DFT results

PBEsol on HSE06 bands + spin-orbit coupling predicts that Sc$_2$O$_2$Se (P$\bar{3}$m1) (-2% [0001] uniaxial strain) has an electron mobility at 300 K (mean over directions) of 59.09 cm²/(V s), an electron mobility at 300 K (along the stress) of 49.04 cm²/(V s), an electron mobility at 300 K (across the stress, on average) of 64.12 cm²/(V s), a hole mobility at 300 K (mean over directions) of 65.26 cm²/(V s), a hole mobility at 300 K (along the stress) of 13.26 cm²/(V s) and a hole mobility at 300 K (across the stress, on average) of 91.25 cm²/(V s). PBEsol on HSE06 bands + spin-orbit coupling predicts that Ca$_2$SrS$_3$ (P$\bar{3}$m1) has an electron mobility at 300 K (mean over directions) of 65.21 cm²/(V s), an electron mobility at 300 K (in the basal plane) of 65.25 cm²/(V s) and an electron mobility at 300 K (along c) of 65.11 cm²/(V s). PBEsol on HSE06 bands + spin-orbit coupling predicts that Ca$_2$SrSb$_2$ (P$\bar{3}$m1) has an electron mobility at 300 K (mean over directions) of 43.33 cm²/(V s), an electron mobility at 300 K (in the basal plane) of 50.12 cm²/(V s), an electron mobility at 300 K (along c) of 29.76 cm²/(V s), a hole mobility at 300 K (mean over directions) of 39.75 cm²/(V s), a hole mobility at 300 K (in the basal plane) of 22.18 cm²/(V s) and a hole mobility at 300 K (along c) of 74.89 cm²/(V s). PBEsol on HSE06 bands + spin-orbit coupling gives TiRuAl2 (F-43m) (+2.4% biaxial strain in the (001) plane) an electron mobility at 300 K (mean over directions) of 73.40 cm²/(V s), an electron mobility at 300 K (in the strained plane, on average) of 83.52 cm²/(V s) and an electron mobility at 300 K (normal to the strained plane) of 53.16 cm²/(V s). PBEsol on HSE06 bands + spin-orbit coupling gives SrKSb (F$\bar{4}$3m) an electron mobility at 300 K (mean over directions) of 209.5 cm²/(V s). PBEsol on HSE06 bands + spin-orbit coupling predicts that AuSr$_2$Sb (Fm$\bar{3}$m) has an electron mobility at 300 K (mean over directions) of 333.2 cm²/(V s) and a hole mobility at 300 K (mean over directions) of 405.6 cm²/(V s). PBEsol on HSE06 bands + spin-orbit coupling predicts that ordered Ga$_{0.25}$Al$_{0.75}$N (R3m) (biaxially strained by -1% in the (0001) plane) has an electron mobility at 300 K (mean over directions) of 511.2 cm²/(V s), an electron mobility at 300 K (in the strained plane, on average) of 496.9 cm²/(V s), an electron mobility at 300 K (normal to the strained plane) of 539.8 cm²/(V s), a hole mobility at 300 K (mean over directions) of 30.28 cm²/(V s), a hole mobility at 300 K (in the strained plane, on average) of 45.38 cm²/(V s) and a hole mobility at 300 K (normal to the strained plane) of 0.089 cm²/(V s). As measured, Ga0.25Al0.75N (alloy, P63mc) has an electron mobility of 24 cm²/(V s) (film, 7.3e+18 carriers per cm³, n-type, Si-doped). PBEsol on HSE06 bands + spin-orbit coupling predicts that aluminum nitride (P4$_2$/mnm) (-1.5% [110] uniaxial strain) has an electron mobility at 300 K (mean over directions) of 1086 cm²/(V s), an electron mobility at 300 K (along the stress) of 1065 cm²/(V s), an electron mobility at 300 K (across the stress, on average) of 1097 cm²/(V s), a hole mobility at 300 K (mean over directions) of 93.25 cm²/(V s), a hole mobility at 300 K (along the stress) of 169.7 cm²/(V s) and a hole mobility at 300 K (across the stress, on average) of 55.01 cm²/(V s). In experiments on unstrained AlN (P63mc), the electron mobility is 425 cm²/(V s). In experiments on unstrained AlN (wurtzite, P63mc), the hole mobility is 14 cm²/(V s) (highest value).